Simulation summary

Q: What does HISS give for K4TlF5 (I4)?
A: The computed energy band gap is 6.10 eV.